Within PBEsol on r2SCAN geometries, Co in solid solution in IrSi [Pnma, #62] (chemical-potential range limited by precipitation of the pure elements or by vacancies forming spontaneously, without other compounds as competing phases) (remark: the same calculation in r2SCAN missed its lab check) is found to have an equilibrium activation energy for diffusion by the Ir vacancy mechanism, relative to its most stable site (Ir-rich limit) of 4.64 eV and an equilibrium activation energy Q for diffusion via Ir vacancies in the Si-rich limit, measured from its lowest-energy site of 3.18 eV.
Cr in solid solution in IrO2 [P42/mnm, #136] (chemical-potential range limited by precipitation of the pure elements or by vacancies forming spontaneously, without other compounds as competing phases) was studied in r2SCAN (remark: this method missed its lab check), where its equilibrium activation energy for diffusion by the Ir vacancy mechanism, relative to its most stable site (Ir-rich limit) equals 8.65 eV and its equilibrium activation energy Q for diffusion via Ir vacancies in the O-rich limit, measured from its lowest-energy site equals 5.79 eV.